| crystal | symmetry | system | theory | remark | result |
|---|---|---|---|---|---|
| Ga3 Mg1 Sn4 Sr2 | No. 115 | neutral Sr-on-Sn antisite (site 2 of 3), 30-atom cell | DFT (PBEsol) | - | electronic DOS in a window of about ±0.4 eV centered on the Fermi energy 0.392 states/eV per atom |
| C1 Hf4 N5 Zr2 | No. 12 | - | DFT (r2SCAN) | - | electronic DOS in a window of about ±0.4 eV centered on the Fermi energy 0.258 states/eV per atom |
| AlB2-type NbB2 | No. 191 | Cu-on-Nb substitution, 1 in 8 | DFT (LDA) | - | electronic DOS in a window of about ±0.4 eV centered on the Fermi energy 0.295 states/eV per atom |
| Au2 Ba3 In7 | No. 166 | - | MS-B86bl | - | electronic DOS in a window of about ±0.4 eV centered on the Fermi energy 0.482 states/eV per atom |
| Ni3 Ti5 | No. 229 | - | DFT (LDA) | doubtful: the average over energy may be far from the value at the Fermi level itself, and can even change the other way | electronic DOS in a window of about ±0.4 eV centered on the Fermi energy 1.413 states/eV per atom |
| As4 Cu1 Ge3 | No. 31 | P-on-As substitution (site 1 of 3), 1 in 16 | DFT (LDA) | - | electronic DOS in a window of about ±0.4 eV centered on the Fermi energy 0.249 states/eV per atom |
| Al5 W1 | No. 182 | - | SG4 | - | electronic DOS in a window of about ±0.4 eV centered on the Fermi energy 0.193 states/eV per atom |
| S6 Se1 Sn4 Te1 | No. 156 | Sb-on-Sn substitution (site 4 of 4), 1 in 16 | optB88-vdW | - | electronic DOS in a window of about ±0.4 eV centered on the Fermi energy 0.164 states/eV per atom |
| RhCoZnSn | F-43m | - | AM05 | - | electronic DOS in a window of about ±0.4 eV centered on the Fermi energy 0.595 states/eV per atom; spin polarisation of the electronic states near the Fermi level 2.46 %; maximum local spin moment 0.119 μ_B |
| ZrPd7As2 | Fmmm | - | DFT (PBEsol) | - | electronic DOS in a window of about ±0.4 eV centered on the Fermi energy 0.424 states/eV per atom |
| Ga1 Ni1 Zr4 | No. 97 | - | hybrid DFT (HSE06) | - | electronic DOS in a window of about ±0.4 eV centered on the Fermi energy 0.808 states/eV per atom |
| B2 Co3 Mn1 | No. 42 | neutral Mn-on-Co antisite (next to 4 B, 7 Co and 4 Mn), 36-atom cell | hybrid DFT (HSE06) | - | electronic DOS in a window of about ±0.4 eV centered on the Fermi energy 0.197 states/eV per atom; spin polarisation of the electronic states near the Fermi level -11.40 %; cell spin magnetic moment 45.89 μ_B; maximum local spin moment 3.286 μ_B |
| Gd1 La3 O1 | No. 65 | Y-on-Gd substitution, 1 in 6 | hybrid DFT (HSE06) | - | electronic DOS in a window of about ±0.4 eV centered on the Fermi energy 0.693 states/eV per atom; spin polarisation of the electronic states near the Fermi level 0.59 %; cell spin magnetic moment 7.267 μ_B; maximum local spin moment 7.862 μ_B |
| Ru1 Sb1 Zr1 | No. 216 | - | MGGAC | - | electronic DOS in a window of about ±0.4 eV centered on the Fermi energy 1.088 states/eV per atom |
| Co3 In2 O8 | No. 12 | - | r2SCAN+rVV10 | - | electronic DOS in a window of about ±0.4 eV centered on the Fermi energy 0.431 states/eV per atom; spin polarisation of the electronic states near the Fermi level -52.06 %; maximum local spin moment 0.327 μ_B |
| Ga1 Mo4 Se8 | No. 119 | - | AM05 | doubtful: the cell's symmetry or starting geometry may have kept it from a lower structure | electronic DOS in a window of about ±0.4 eV centered on the Fermi energy 0.558 states/eV per atom; spin polarisation of the electronic states near the Fermi level -8.04 % |
| Ga4 Pd3 Y1 | No. 123 | Si-on-Ga substitution, 1 in 16 | DFT (PBEsol) | - | electronic DOS in a window of about ±0.4 eV centered on the Fermi energy 0.461 states/eV per atom |
| Ag1 Au4 Cu2 Sn5 | No. 156 | - | HISS | - | electronic DOS in a window of about ±0.4 eV centered on the Fermi energy 0.308 states/eV per atom |
| CoMoP2 | P63/mmc | neutral Co vacancy, 32-atom cell | DFT (PBEsol) | - | electronic DOS in a window of about ±0.4 eV centered on the Fermi energy 0.375 states/eV per atom |
| Hf2GaAs3 | P-4m2 | Al substituting for Ga, 1 in 8 | DFT (PBEsol) | - | electronic DOS in a window of about ±0.4 eV centered on the Fermi energy 0.341 states/eV per atom |
| Mg2 Pt9 Zr1 | No. 123 | - | DFT (LDA) | - | electronic DOS in a window of about ±0.4 eV centered on the Fermi energy 0.699 states/eV per atom |
| Ag1 Pd4 Sr1 | No. 216 | Cd-on-Ag substitution, 25% Cd | DFT (LDA) | - | electronic DOS in a window of about ±0.4 eV centered on the Fermi energy 0.635 states/eV per atom |
| Ba2 Ir1 O4 | No. 139 | Cs-on-Ba substitution, 25% Cs | r2SCAN+D3(BJ)-ATM | - | electronic DOS in a window of about ±0.4 eV centered on the Fermi energy 0.556 states/eV per atom |
| CsCl-type FeSi | - | Hf-on-Fe substitution, 1 in 16 | r2SCAN+rVV10 | - | electronic DOS in a window of about ±0.4 eV centered on the Fermi energy 0.376 states/eV per atom; spin polarisation of the electronic states near the Fermi level 29.46 %; cell spin magnetic moment 2.754 μ_B; maximum local spin moment 0.408 μ_B |